Relaxed structures from a DFT study of Ru on Ga's site in Ga7AlAs8 (F-43m)

They can include metastable forms and reference structures, such as a clean host or a free molecule. Learned potentials proposed many of the starting structures, and made any amorphous part.

A periodic cell (Al4As32Ga27Ru, charge -1), relaxed in r2SCAN with forces of up to 0.11 eV/Å left:
64
Lattice="0 11.3396 0 -11.3396 0 0 0 0 11.3396" pbc="T T T"
Ga -2.799 2.776 0
Al -0.017 5.657 0.011
Ga -8.564 8.541 0
Ga -2.838 8.502 0.001
Al -5.684 11.323 0.011
As -1.363 1.253 1.362
As -7.1 1.416 1.412
As -9.924 4.24 1.412
As -4.243 4.232 1.407
As -7.107 7.097 1.407
As -1.431 7.076 1.426
As -4.263 9.91 1.426
As -10.087 9.976 1.363
Ga -5.676 2.829 2.831
Ga -0.003 2.778 2.795
Ga -8.511 5.665 2.831
Ga -2.841 5.657 2.836
Ga -5.682 8.499 2.836
Ga -0.005 8.497 2.838
Ga -8.562 11.338 2.795
Ga -2.841 11.334 2.838
As -7.091 4.25 4.247
As -1.411 4.233 4.238
As -7.106 9.929 4.239
As -9.935 1.405 4.268
As -4.256 1.421 4.252
As -9.919 7.084 4.253
As -4.264 7.076 4.259
As -1.431 9.908 4.26
Ga -5.664 0.01 5.66
Ga -8.506 2.833 5.664
Ga -2.836 2.83 5.671
Ga -11.33 5.676 5.66
Al -5.678 5.662 5.673
Ga -8.509 8.504 5.671
Ga -2.841 8.499 5.678
Al -0.017 11.324 5.677
As -7.072 1.423 7.067
As -1.418 1.416 7.094
As -9.916 4.268 7.067
As -4.253 4.251 7.086
As -7.089 7.087 7.086
As -1.411 7.098 7.103
As -9.924 9.922 7.094
As -4.242 9.929 7.103
Ga -8.487 0.016 8.481
Ga -5.668 2.834 8.502
Ga -11.324 2.854 8.48
Ga -8.506 5.671 8.502
Ga -2.835 5.665 8.506
Ga -5.675 8.504 8.506
Ga -2.799 -0.001 8.559
Ga -0.001 8.54 8.559
As -4.274 1.406 9.931
As -9.864 1.478 9.851
As -1.419 4.24 9.92
As -7.072 4.267 9.913
As -9.934 7.066 9.931
As -4.254 7.086 9.915
As -7.101 9.921 9.919
As -1.36 9.98 10.078
Ru -11.254 0.084 11.255
Ga -8.489 2.851 11.316
Ga -5.663 5.677 11.327

A periodic cell (Al4As32Ga27Ru, charge -1, atomic moments summing to 1.5 μB), relaxed in r2SCAN:
64
Lattice="0 11.3396 0 -11.3396 0 0 0 0 11.3396" pbc="T T T"
Ru -11.326 0.013 0.046
Ga -2.857 2.851 0.001
Al -0.01 5.66 0.001
Ga -8.488 8.483 0.002
Ga -2.83 8.511 -0.001
Al -5.68 11.329 0.001
As -7.093 1.42 1.406
As -1.456 1.384 1.355
As -9.921 4.246 1.406
As -4.268 4.267 1.421
As -7.073 7.072 1.422
As -1.42 7.08 1.419
As -9.953 9.884 1.357
As -4.26 9.92 1.42
Ga -2.843 0.016 2.825
Ga -5.677 2.832 2.831
Ga -0.014 2.804 2.791
Ga -8.508 5.663 2.831
Ga -2.84 5.676 2.836
Ga -11.323 8.497 2.825
Ga -5.664 8.499 2.836
Ga -8.533 11.326 2.792
As -9.938 1.401 4.239
As -7.092 4.248 4.25
As -1.417 4.244 4.241
As -7.095 9.922 4.242
As -1.414 9.925 4.234
As -4.262 1.421 4.258
As -9.918 7.078 4.258
As -4.256 7.083 4.268
Ga -5.67 0.006 5.667
Ga -8.513 2.827 5.655
Ga -2.835 2.833 5.671
Ga -11.334 5.669 5.667
Al -5.677 5.663 5.672
Ga -8.506 8.505 5.671
Ga -2.826 8.514 5.661
Al -0.009 11.33 5.672
As -7.087 1.417 7.073
As -1.415 1.42 7.09
As -9.923 4.252 7.073
As -4.252 4.257 7.085
As -7.084 7.088 7.086
As -1.41 7.104 7.092
As -9.92 9.925 7.09
As -4.237 9.93 7.092
Ga -8.509 0.025 8.509
Ga -2.811 0.008 8.546
Ga -11.316 2.83 8.509
Ga -5.674 2.834 8.493
Ga -8.506 5.666 8.493
Ga -2.828 5.674 8.499
Ga -11.332 8.531 8.547
Ga -5.666 8.511 8.499
As -9.96 1.38 9.936
As -4.274 1.421 9.927
As -1.421 4.249 9.915
As -7.084 4.256 9.912
As -9.919 7.067 9.928
As -4.249 7.09 9.913
As -7.091 9.919 9.914
As -1.365 9.978 10.018
Ga -8.515 2.825 11.305
Ga -5.667 5.673 11.327

A periodic cell (Al4As32Ga27Ru, charge +1), relaxed in r2SCAN:
64
Lattice="0 11.3396 0 -11.3396 0 0 0 0 11.3396" pbc="T T T"
Ga -8.509 2.831 0.019
Al -0.008 5.664 0.004
Ga -2.841 8.499 0.015
Al -5.676 11.331 0.004
Ru -0.03 11.31 0.022
As -7.078 1.422 1.415
As -1.381 1.393 1.377
As -4.245 4.248 1.419
As -9.918 4.262 1.415
As -7.091 7.095 1.419
As -1.419 7.082 1.414
As -4.258 9.921 1.414
As -9.946 9.96 1.376
Ga -8.498 0.039 2.839
Ga -11.301 2.842 2.838
Ga -5.669 2.841 2.835
Ga -8.499 5.672 2.835
Ga -2.839 5.678 2.836
Ga -5.661 8.501 2.836
Ga -0.019 8.5 2.835
Ga -2.84 11.32 2.836
As -4.249 1.421 4.245
As -1.423 4.248 4.242
As -9.919 7.091 4.246
As -7.092 9.917 4.243
As -9.928 1.412 4.268
As -7.088 4.252 4.251
As -4.263 7.077 4.258
As -1.418 9.921 4.253
Ga -5.674 0.008 5.671
Ga -8.501 2.838 5.668
Ga -2.839 2.841 5.666
Ga -11.332 5.666 5.671
Al -5.676 5.663 5.671
Ga -8.498 8.501 5.667
Ga -2.84 8.5 5.656
Al -0.009 11.331 5.671
As -7.097 1.42 7.094
As -1.419 1.421 7.074
As -9.92 4.242 7.093
As -4.257 4.253 7.083
As -7.087 7.083 7.083
As -1.424 7.094 7.087
As -9.919 9.921 7.074
As -4.246 9.916 7.087
Ga -2.843 0.038 8.494
Ga -5.672 2.838 8.498
Ga -0.023 2.83 8.505
Ga -8.502 5.668 8.498
Ga -2.839 5.67 8.494
Ga -11.302 8.497 8.494
Ga -5.67 8.501 8.494
Ga -8.51 11.316 8.505
As -4.272 1.411 9.925
As -7.097 4.242 9.916
As -1.418 4.262 9.913
As -9.929 7.068 9.924
As -4.25 7.09 9.914
As -7.078 9.921 9.913
As -1.384 9.956 9.94
As -9.991 1.349 9.987
Ga -2.841 2.841 11.295
Ga -5.673 5.666 11.329
Ga -8.499 8.498 11.296

A periodic cell (Al4As32Ga27Ru, charge -3, atomic moments summing to 1.5 μB), relaxed in r2SCAN:
64
Lattice="0 11.3396 0 -11.3396 0 0 0 0 11.3396" pbc="T T T"
Al -0.015 5.659 0.01
Al -5.682 11.325 0.01
Ga -2.818 2.785 0.057
Ga -8.554 8.521 0.057
As -1.352 1.316 1.347
As -10.024 9.985 1.348
As -7.111 1.405 1.421
As -9.935 4.23 1.421
As -4.261 4.266 1.417
As -7.074 7.079 1.418
As -1.418 7.107 1.414
As -4.233 9.923 1.414
Ga -2.814 0.057 2.807
Ga -5.68 2.829 2.827
Ga -0.059 2.784 2.809
Ga -8.511 5.659 2.828
Ga -2.829 5.68 2.828
Ga -11.283 8.525 2.809
Ga -5.66 8.511 2.828
Ga -8.556 11.281 2.81
As -1.419 9.921 4.226
As -9.936 1.403 4.256
As -4.262 1.43 4.258
As -7.093 4.246 4.252
As -1.417 4.263 4.256
As -9.911 7.077 4.258
As -4.261 7.079 4.257
As -7.076 9.922 4.257
Ga -5.664 0.015 5.661
Ga -8.515 2.825 5.668
Ga -2.83 2.828 5.676
Ga -11.325 5.675 5.662
Al -5.679 5.662 5.675
Ga -8.512 8.509 5.676
Ga -2.83 8.51 5.657
Al -0.016 11.324 5.675
As -7.077 1.416 7.074
As -1.426 1.403 7.107
As -4.256 4.245 7.088
As -9.923 4.263 7.074
As -7.095 7.085 7.089
As -1.421 7.079 7.072
As -9.936 9.914 7.107
As -4.261 9.92 7.072
Ga -8.51 0.029 8.507
Ga -11.311 2.831 8.506
Ga -5.671 2.825 8.511
Ga -8.514 5.669 8.511
Ga -2.834 5.659 8.506
Ga -5.68 8.507 8.507
Ga -0.06 8.523 8.551
Ga -2.816 11.279 8.552
As -4.26 1.403 9.932
As -9.891 1.451 9.884
As -1.429 4.23 9.932
As -7.076 4.263 9.92
As -9.936 7.079 9.932
As -4.262 7.078 9.907
As -7.111 9.912 9.931
As -1.353 9.985 10.02
Ru -11.26 0.077 11.255
Ga -8.51 2.83 11.302
Ga -5.665 5.675 11.322
Ga -2.815 8.526 11.281

A periodic cell (Al4As32Ga27Ru, charge -2, atomic moments summing to 2.2 μB), relaxed in r2SCAN:
64
Lattice="0 11.3396 0 -11.3396 0 0 0 0 11.3396" pbc="T T T"
Ga -2.832 2.823 0.027
Al -0.009 5.662 0.006
Ga -8.517 8.508 0.027
Al -5.679 11.33 0.006
Ru -0.008 11.331 0.003
As -7.097 1.417 1.416
As -1.391 1.4 1.387
As -9.923 4.243 1.416
As -4.261 4.268 1.418
As -7.072 7.079 1.418
As -1.417 7.103 1.411
As -9.94 9.949 1.388
As -4.237 9.923 1.411
Ga -2.821 0.045 2.814
Ga -5.675 2.835 2.828
Ga -0.032 2.824 2.828
Ga -8.505 5.665 2.828
Ga -2.83 5.683 2.828
Ga -11.295 8.518 2.814
Ga -5.657 8.51 2.829
Ga -8.516 11.308 2.828
As -1.416 9.924 4.23
As -9.933 1.407 4.252
As -4.261 1.425 4.258
As -7.091 4.249 4.254
As -1.421 4.267 4.259
As -9.914 7.078 4.258
As -4.258 7.082 4.254
As -7.073 9.919 4.259
Ga -5.67 0.01 5.668
Ga -8.513 2.827 5.664
Ga -2.832 2.834 5.672
Ga -11.33 5.67 5.668
Al -5.675 5.665 5.67
Ga -8.505 8.508 5.672
Ga -2.831 8.509 5.651
Al -0.011 11.329 5.672
As -7.085 1.417 7.081
As -1.419 1.415 7.092
As -4.259 4.249 7.086
As -9.923 4.254 7.081
As -7.091 7.081 7.087
As -1.422 7.079 7.068
As -9.925 9.92 7.092
As -4.261 9.918 7.069
Ga -8.524 0.034 8.518
Ga -11.306 2.816 8.518
Ga -5.668 2.826 8.508
Ga -8.513 5.672 8.508
Ga -2.833 5.665 8.501
Ga -5.675 8.507 8.501
Ga -0.032 8.509 8.512
Ga -2.831 11.308 8.512
As -4.256 1.406 9.929
As -1.42 4.244 9.919
As -7.084 4.255 9.918
As -9.934 7.084 9.929
As -4.262 7.078 9.911
As -7.096 9.919 9.919
As -1.392 9.948 9.935
As -9.961 1.379 9.955
Ga -8.523 2.817 11.299
Ga -5.671 5.668 11.326
Ga -2.82 8.52 11.29

A periodic cell (Al4As32Ga27Ru, atomic moments summing to 0.7 μB), relaxed in r2SCAN:
64
Lattice="0 11.3396 0 -11.3396 0 0 0 0 11.3396" pbc="T T T"
Al -0.01 5.66 0.006
Ga -2.842 8.497 0.009
Al -5.68 11.33 0.006
As -1.387 1.329 1.382
As -7.092 1.418 1.411
As -9.922 4.247 1.41
As -4.248 4.245 1.416
As -7.095 7.093 1.416
As -1.422 7.079 1.419
As -4.261 9.918 1.419
As -10.011 9.953 1.382
Ga -8.524 0.014 2.821
Ga -11.326 2.816 2.821
Ga -5.673 2.832 2.83
Ga -8.508 5.667 2.83
Ga -2.839 5.672 2.835
Ga -5.668 8.501 2.835
Ga -0.013 8.496 2.84
Ga -2.843 11.327 2.84
As -4.253 1.42 4.249
As -1.42 4.245 4.244
As -7.087 4.253 4.245
As -9.92 7.087 4.249
As -7.095 9.92 4.244
As -9.929 1.411 4.265
As -4.264 7.076 4.259
As -1.423 9.916 4.256
Ga -5.668 0.011 5.665
Ga -8.5 2.839 5.663
Ga -2.834 2.832 5.669
Ga -11.329 5.672 5.665
Al -5.678 5.662 5.673
Ga -8.508 8.505 5.669
Ga -2.84 8.5 5.664
Al -0.01 11.33 5.674
As -7.081 1.424 7.077
As -1.414 1.419 7.088
As -9.916 4.259 7.077
As -4.249 4.253 7.083
As -7.087 7.091 7.083
As -1.421 7.093 7.091
As -9.921 9.926 7.088
As -4.247 9.919 7.091
Ga -8.498 0.012 8.494
Ga -2.825 0.015 8.518
Ga -11.328 2.842 8.494
Ga -5.667 2.84 8.497
Ga -8.5 5.672 8.497
Ga -2.834 5.667 8.504
Ga -11.325 8.515 8.519
Ga -5.673 8.505 8.504
As -9.932 1.408 9.926
As -4.27 1.41 9.925
As -1.415 4.247 9.917
As -7.081 4.258 9.913
As -9.93 7.069 9.924
As -4.252 7.087 9.916
As -7.093 9.925 9.917
As -1.387 9.953 10.003
Ru -11.327 0.013 11.321
Ga -8.499 2.84 11.325
Ga -2.826 2.815 11.321
Ga -5.668 5.672 11.325
Ga -8.525 8.514 11.321

A periodic cell (Al4As32Ga27Ru, charge -1), relaxed in r2SCAN:
64
Lattice="0 11.3396 0 -11.3396 0 0 0 0 11.3396" pbc="T T T"
Ga -2.789 2.832 0.047
Ga -2.83 8.502 0.003
Al -5.677 11.336 0.012
Ga -0.002 0.041 0.052
As -9.85 4.331 1.33
As -7.097 1.42 1.416
As -4.257 4.253 1.416
As -7.069 7.106 1.409
As -1.409 7.078 1.412
As -9.918 9.918 1.419
As -4.245 9.925 1.41
As -1.346 1.488 1.575
Ga -8.561 0.05 2.848
Ga -2.829 0.004 2.832
Ga -5.671 2.831 2.837
Ru -11.226 2.921 2.751
Ga -2.789 5.619 2.838
Ga -8.486 5.687 2.814
Ga -5.654 8.511 2.823
Ga -0.002 8.502 2.835
As -10.101 1.445 4.226
As -1.349 4.089 4.186
As -7.098 4.251 4.247
As -9.92 7.078 4.248
As -4.247 7.059 4.246
As -7.101 9.933 4.239
As -4.259 1.408 4.261
As -1.43 9.907 4.258
Ga -8.56 2.821 5.621
Ga -0.003 5.617 5.628
Ga -2.833 2.837 5.667
Al -5.678 5.656 5.67
Ga -8.506 8.503 5.664
Ga -2.842 8.486 5.665
Ga -5.682 11.338 5.668
Al -0.032 11.315 5.693
As -7.1 1.427 7.074
As -1.432 1.41 7.1
As -9.919 4.25 7.09
As -4.248 4.258 7.084
As -7.085 7.086 7.082
As -1.409 7.072 7.072
As -9.917 9.923 7.084
As -4.254 9.921 7.086
Ga -8.505 0.003 8.503
Ga -2.842 0.002 8.521
Ga -5.654 2.845 8.497
Ga -0.002 2.832 8.504
Ga -8.504 5.676 8.504
Ga -2.83 5.665 8.504
Ga -11.327 8.513 8.495
Ga -5.669 8.506 8.502
As -9.92 1.419 9.928
As -4.246 1.421 9.949
As -7.067 4.26 9.901
As -1.41 4.256 9.928
As -9.922 7.103 9.905
As -4.249 7.087 9.921
As -7.086 9.925 9.921
As -1.409 9.936 9.937
Ga -8.483 2.852 11.316
Al -11.32 5.689 11.317
Ga -5.67 5.673 11.336
Ga -8.504 8.504 11.332

A periodic cell (Al4As32Ga27Ru, charge -1, atomic moments summing to 1.5 μB), relaxed in r2SCAN:
64
Lattice="0 11.3396 0 -11.3396 0 0 0 0 11.3396" pbc="T T T"
Al -5.668 0.001 0.001
Ga 0.001 0.05 0.048
Ga -2.83 2.841 0.011
Ga -8.5 2.866 0.006
Al -11.322 5.655 0.016
As -7.085 1.418 1.409
As -9.941 4.231 1.428
As -4.267 4.266 1.407
As -7.082 7.098 1.406
As -1.416 7.087 1.409
As -9.913 9.927 1.421
As -4.246 9.927 1.408
As -1.4 1.501 1.503
Ga -2.833 0.013 2.829
Ga -5.671 2.836 2.83
Ga -8.504 5.661 2.8
Ga -2.849 5.68 2.833
Ga -5.657 8.505 2.823
Ga 0.001 8.506 2.83
Ga -8.484 11.337 2.848
Ru -11.313 2.833 2.864
As -9.93 1.391 4.234
As -1.44 4.191 4.168
As -7.087 4.257 4.245
As -9.916 7.08 4.241
As -4.262 1.413 4.257
As -4.262 7.093 4.261
As -7.069 9.906 4.254
As -1.412 9.928 4.252
Ga -8.502 2.811 5.645
Ga -0.008 5.625 5.616
Ga -2.84 2.848 5.658
Al -5.676 5.666 5.668
Ga -8.504 8.5 5.666
Ga -2.829 8.508 5.66
Al -11.32 11.336 5.665
Ga -5.667 11.334 5.673
As -7.078 1.415 7.092
As -1.41 1.42 7.071
As -9.918 4.242 7.069
As -4.253 4.262 7.087
As -7.087 7.085 7.085
As -1.407 7.076 7.068
As -9.918 9.916 7.091
As -4.239 9.924 7.092
Ga -8.505 0.001 8.506
Ga -2.822 0.013 8.501
Ga -5.658 2.844 8.502
Ga 0.001 2.836 8.5
Ga -8.512 5.672 8.497
Ga -2.828 5.672 8.499
Ga -11.325 8.504 8.504
Ga -5.668 8.509 8.5
As -9.914 1.426 9.927
As -4.249 1.414 9.924
As -7.082 4.258 9.905
As -1.413 4.259 9.923
As -9.932 7.08 9.923
As -4.248 7.093 9.917
As -7.084 9.924 9.923
As -1.403 9.943 9.932
Ga -5.677 5.678 11.326
Ga -8.51 8.504 11.329
Ga -2.826 8.512 11.335

A periodic cell (Al4As32Ga27Ru, charge +1), relaxed in r2SCAN:
64
Lattice="0 11.3396 0 -11.3396 0 0 0 0 11.3396" pbc="T T T"
Ga -8.504 2.816 0.001
Al -0.029 5.658 0.01
As -7.072 1.42 1.408
As -1.38 1.455 1.438
As -4.26 4.256 1.411
As -7.094 7.08 1.41
As -1.415 7.101 1.41
As -9.917 9.913 1.412
As -4.244 9.929 1.408
As -9.985 4.188 1.48
Ga -8.492 0 2.796
Ga -5.666 2.837 2.832
Ga -2.838 5.684 2.798
Ga -11.338 8.508 2.833
Ga -5.666 8.502 2.822
Ga -2.837 11.336 2.848
Ru -0.021 2.806 2.858
Ga -8.505 5.667 2.852
As -4.255 1.42 4.249
As -9.946 1.451 4.217
As -1.376 4.228 4.21
As -7.073 4.259 4.248
As -1.413 9.92 4.248
As -9.914 7.1 4.251
As -4.247 7.082 4.257
As -7.087 9.929 4.253
Ga -5.662 -0.001 5.668
Ga -2.836 2.821 5.671
Ga -8.492 2.871 5.669
Ga -11.301 5.68 5.67
Al -5.668 5.673 5.672
Ga -8.494 8.509 5.673
Ga -2.833 8.511 5.663
Al -0.018 11.331 5.676
As -7.086 1.414 7.079
As -1.412 1.42 7.087
As -9.916 4.256 7.095
As -4.245 4.26 7.078
As -7.081 7.089 7.087
As -1.417 7.087 7.077
As -9.916 9.926 7.082
As -4.249 9.923 7.085
Ga -2.833 0.004 8.496
Ga -11.338 2.836 8.5
Ga -5.665 2.846 8.506
Ga -8.498 5.683 8.508
Ga -2.834 5.677 8.497
Ga -11.323 8.5 8.508
Ga -5.666 8.509 8.499
Ga -8.495 11.335 8.499
As -9.914 1.418 9.908
As -4.248 1.408 9.925
As -7.094 4.259 9.927
As -1.415 4.258 9.907
As -9.926 7.068 9.94
As -4.252 7.09 9.917
As -7.081 9.92 9.917
As -1.418 9.931 9.921
Ga -2.84 2.869 11.322
Ga -5.671 5.678 11.33
Ga -8.498 8.501 11.325
Ga -2.834 8.51 11.331
Ga -11.302 11.338 11.328
Al -5.668 11.334 11.335

A periodic cell (Al4As32Ga27Ru, charge -3, atomic moments summing to 1.5 μB), relaxed in r2SCAN:
64
Lattice="0 11.3396 0 -11.3396 0 0 0 0 11.3396" pbc="T T T"
Ga -0.062 0.025 0.048
Ga -2.812 2.766 0.038
Ga -8.496 2.857 0.003
Al -11.325 5.645 0.022
Ga -5.672 5.662 0.008
Ga -8.514 8.492 0.003
Ga -2.824 8.497 0.002
Al -5.682 11.33 0.006
As -7.097 1.403 1.425
As -9.847 4.309 1.358
As -4.239 4.251 1.416
As -7.071 7.101 1.421
As -1.422 7.066 1.428
As -9.918 9.929 1.416
As -4.252 9.914 1.401
As -1.341 1.498 1.519
Ru -11.235 2.932 2.734
Ga -2.806 0.029 2.767
Ga -5.665 2.831 2.836
Ga -8.496 5.664 2.81
Ga -11.338 8.504 2.835
Ga -5.656 8.512 2.818
Ga -8.554 0.035 2.897
Ga -2.813 5.631 2.901
As -4.226 1.417 4.25
As -10.038 1.465 4.203
As -1.339 4.152 4.168
As -7.071 9.921 4.243
As -1.422 9.938 4.246
As -7.096 4.242 4.264
As -9.928 7.066 4.257
As -4.272 7.093 4.264
Ga -8.554 2.772 5.632
Ga -2.805 2.901 5.635
Ga -0.06 5.623 5.641
Al -11.318 0.016 5.651
Ga -5.664 0.01 5.658
Al -5.682 5.66 5.679
Ga -8.508 8.505 5.657
Ga -2.831 8.507 5.661
As -7.07 1.425 7.087
As -1.421 1.423 7.067
As -9.919 4.252 7.078
As -4.25 4.266 7.094
As -7.098 7.086 7.09
As -1.413 7.101 7.089
As -9.919 9.929 7.079
As -4.25 9.927 7.082
Ga -8.508 0.012 8.503
Ga -2.83 0.009 8.5
Ga -11.338 2.831 8.504
Ga -5.657 2.851 8.496
Ga -8.516 5.665 8.516
Ga -2.824 5.666 8.511
Ga -11.319 8.511 8.496
Ga -5.667 8.505 8.502
As -9.929 1.409 9.944
As -4.271 1.405 9.913
As -1.423 4.239 9.941
As -7.071 4.25 9.908
As -9.942 7.082 9.926
As -4.25 7.081 9.928
As -7.098 9.918 9.92
As -1.413 9.918 9.906

A periodic cell (Al4As32Ga27Ru, charge -2, atomic moments summing to 0.7 μB), relaxed in r2SCAN with forces of up to 0.10 eV/Å left:
64
Lattice="0 11.3396 0 -11.3396 0 0 0 0 11.3396" pbc="T T T"
Ga -2.841 2.797 0.016
Al -11.322 5.655 0.004
Ga -8.517 8.505 0.001
Ga -2.822 8.498 0.006
Al -5.682 11.33 0.009
Ga -0.032 0.068 0.072
As -7.096 1.409 1.425
As -9.847 4.32 1.352
As -4.263 4.252 1.407
As -7.07 7.111 1.412
As -1.415 7.066 1.423
As -9.918 9.94 1.427
As -4.247 9.917 1.403
As -1.402 1.54 1.545
Ru -11.249 2.926 2.735
Ga -2.828 0.021 2.801
Ga -5.671 2.832 2.837
Ga -8.475 5.668 2.81
Ga -5.654 8.513 2.821
Ga -0.001 8.507 2.834
Ga -8.549 0.05 2.894
Ga -2.82 5.622 2.858
As -1.374 4.1 4.147
As -10.039 1.481 4.23
As -9.919 7.068 4.242
As -7.083 9.92 4.247
As -4.253 1.407 4.258
As -7.094 4.242 4.264
As -4.258 7.08 4.256
As -1.419 9.936 4.252
Ga -8.526 2.774 5.645
Ga -0.019 5.595 5.608
Al -11.32 0.01 5.662
Ga -2.828 2.853 5.654
Al -5.676 5.659 5.674
Ga -8.51 8.5 5.662
Ga -2.826 8.498 5.657
Ga -5.67 11.335 5.67
As -7.068 1.414 7.099
As -1.418 1.412 7.081
As -9.91 4.241 7.076
As -4.244 4.262 7.088
As -7.091 7.084 7.086
As -1.4 7.073 7.066
As -9.919 9.924 7.083
As -4.24 9.915 7.086
Ga -8.509 0.005 8.508
Ga -2.83 0.004 8.509
Ga 0 2.836 8.502
Ga -5.655 2.851 8.496
Ga -8.515 5.671 8.507
Ga -2.821 5.665 8.505
Ga -11.322 8.512 8.498
Ga -5.667 8.504 8.502
As -9.921 1.424 9.939
As -4.274 1.4 9.913
As -1.421 4.244 9.937
As -7.072 4.26 9.903
As -9.937 7.092 9.919
As -4.245 7.084 9.922
As -7.093 9.92 9.922
As -1.403 9.939 9.938
Ga -8.481 2.858 11.336
Ga -5.676 5.673 11.338

A periodic cell (Al4As32Ga27Ru, charge -2, atomic moments summing to 2.2 μB), relaxed in r2SCAN:
64
Lattice="0 11.3396 0 -11.3396 0 0 0 0 11.3396" pbc="T T T"
Ga -0.037 0.009 0.008
Ga -2.827 2.792 0.004
Ga -8.512 2.873 0.014
Al -11.317 5.644 0.024
Ga -5.666 5.665 0.002
Ga -8.51 8.501 0
Al -5.678 11.337 0.001
As -7.089 1.416 1.414
As -1.382 1.452 1.439
As -9.937 4.232 1.436
As -4.238 4.252 1.415
As -7.076 7.094 1.413
As -1.417 7.079 1.418
As -9.919 9.933 1.415
As -4.259 9.915 1.402
Ga -2.817 0.018 2.778
Ru -11.326 2.834 2.833
Ga -5.666 2.835 2.832
Ga -8.512 5.655 2.794
Ga -11.335 8.506 2.833
Ga -5.662 8.506 2.823
Ga -8.511 0.014 2.869
Ga -2.827 5.664 2.876
As -9.941 1.428 4.24
As -4.23 1.421 4.246
As -1.381 4.229 4.215
As -1.415 9.94 4.242
As -7.09 4.255 4.251
As -9.919 7.076 4.252
As -4.267 7.098 4.263
As -7.067 9.916 4.251
Ga -2.817 2.889 5.647
Al -11.311 0.011 5.656
Ga -5.655 0.009 5.659
Ga -8.51 2.799 5.652
Al -5.678 5.667 5.67
Ga -0.037 5.66 5.659
Ga -8.503 8.505 5.661
Ga -2.827 8.516 5.657
As -7.067 1.417 7.092
As -1.415 1.426 7.066
As -9.919 4.253 7.074
As -4.258 4.266 7.092
As -7.09 7.087 7.089
As -1.418 7.105 7.093
As -9.917 9.922 7.086
As -4.246 9.927 7.081
Ga -8.503 0.008 8.503
Ga -2.827 0.012 8.491
Ga -11.335 2.835 8.501
Ga -5.662 2.846 8.502
Ga -8.511 5.668 8.506
Ga -2.826 5.669 8.506
Ga -11.323 8.505 8.503
Ga -5.666 8.509 8.5
As -9.92 1.416 9.932
As -4.268 1.405 9.909
As -1.417 4.249 9.93
As -7.077 4.255 9.914
As -9.933 7.079 9.928
As -4.251 7.085 9.922
As -7.091 9.919 9.92
As -1.418 9.915 9.902
Ga -2.827 8.502 11.337

A periodic cell (Al4As32Ga27Ru, atomic moments summing to 0.7 μB), relaxed in r2SCAN:
64
Lattice="0 11.3396 0 -11.3396 0 0 0 0 11.3396" pbc="T T T"
Ga -11.326 0.015 0.015
Al -5.673 -0.001 0.006
Ga -2.818 2.847 0.009
Ga -2.83 8.507 0
As -7.086 1.425 1.412
As -9.922 4.253 1.413
As -4.255 4.258 1.411
As -7.078 7.097 1.407
As -1.408 7.086 1.41
As -9.915 9.918 1.414
As -4.248 9.925 1.41
As -1.379 1.455 1.502
Ga -8.519 0.022 2.825
Ru -11.309 2.848 2.819
Ga -5.667 2.836 2.832
Ga -8.495 5.678 2.817
Ga -2.817 5.659 2.822
Ga -11.338 8.505 2.832
Ga -5.66 8.508 2.822
Ga -2.839 11.335 2.84
As -10.013 1.433 4.236
As -1.379 4.163 4.213
As -7.088 4.256 4.242
As -9.918 7.084 4.245
As -1.421 9.915 4.25
As -4.258 1.414 4.254
As -4.249 7.075 4.255
As -7.091 9.929 4.251
Ga -8.518 2.844 5.647
Ga -2.841 2.828 5.673
Ga -11.327 5.652 5.652
Al -5.673 5.662 5.668
Ga -8.504 8.505 5.666
Ga -2.835 8.502 5.664
Ga -5.669 11.338 5.67
Al -0.025 11.321 5.687
As -7.092 1.417 7.079
As -1.421 1.417 7.092
As -9.915 4.255 7.09
As -4.249 4.259 7.083
As -7.081 7.089 7.078
As -1.416 7.082 7.078
As -9.916 9.924 7.083
As -4.251 9.919 7.087
Ga -8.504 0.002 8.503
Ga -2.836 0.004 8.505
Ga -11.338 2.836 8.502
Ga -5.66 2.846 8.5
Ga -8.497 5.682 8.502
Ga -2.83 5.668 8.502
Ga -11.322 8.508 8.5
Ga -5.669 8.506 8.502
As -9.918 1.423 9.923
As -4.249 1.412 9.933
As -7.077 4.261 9.91
As -1.408 4.258 9.922
As -9.92 7.089 9.918
As -4.245 7.09 9.918
As -7.082 9.929 9.918
As -1.417 9.93 9.925
Ga -8.494 2.85 11.329
Al -11.326 5.673 11.334
Ga -5.668 5.678 11.329
Ga -8.498 8.506 11.326
